LDA predicts that Mg3CdPbSeTe4 in Cm has a hole effective mass m$_{h}$* harmonically averaged over directions of 1.354 m0.
r2SCAN predicts that CoAgCu$_{3}$ in R3m, no. 160 (-3% biaxial strain in the (0001) plane) has an a of 2.537 Å, a c of 32.84 Å, a density of 9.724 g/cc, an avg. NN distance r$_{NN}$ of 2.533 Å, a smallest first-neighbour distance of cobalt of 2.535 Å and a longest Co–neighbour distance in the first coordination sphere of 2.546 Å.
r2SCAN+D4 predicts that C$_{8}$H$_{10}$N$_{14}$O$_{4}$ in P$\bar{1}$, no. 2 (+1% biaxial strain in the (001) plane) has a hole effective mass m$_{h}$* harmonically averaged over directions of 1.956 m0.
r2SCAN+rVV10+SOC predicts that MgIr$_{2}$Si$_{2}$ in Pmmn, no. 59 has a V/N of 15.2 Å^3/atom.
PBEsol gives Y3Co7Cu2 in R-3m a ΔH$_{f}$ of -0.17 eV atom⁻¹.
GFN1-xTB (tight binding) gives VMo$_{3}$SSe$_{7}$ in Pm, no. 6 (remark: doubtful: it relaxed to a cell whose proportions differ from the given one's by over 8%) a V/N of 18.7 Å^3/atom.
LDA gives CdZnSeTe in Pmm2, no. 25 a V/N of 27.4 Å^3/atom.
SevenNet-0 (machine-learned potential) predicts that Cu$_{2}$TlAlSe$_{4}$ in I$\bar{4}$2m, no. 121 has a lowest q = 0 optical phonon frequency ν$_{opt}$ (minus sign if imaginary) of 38.74 1/cm.
optPBE-vdW predicts that Mg$_{3}$Y$_{2}$Lu$_{2}$Co$_{2}$ in C2/m, no. 12 (C2/m order with 75% unlike pairs) (remark: doubtful: it includes the strain energy of another functional's geometry) has a ΔE relative to the P2/m configuration of -7.947 meV/atom.
HISS+SOC gives PtRhNiAl$_{3}$ in P4mm, no. 99 a calculated E$_{g}$ of 0.00 eV.
MACE-MPA-0 (machine-learned potential) predicts that Y2FeO4 in I4/mmm (at 2 GPa) has a V/N of 12.5 Å^3/atom.
HSE06+D3(BJ) predicts that C$_{2}$N$_{4}$O$_{4}$Te$_{3}$ in C2/c, no. 15 has a calculated minimum direct band gap of 1.161 eV.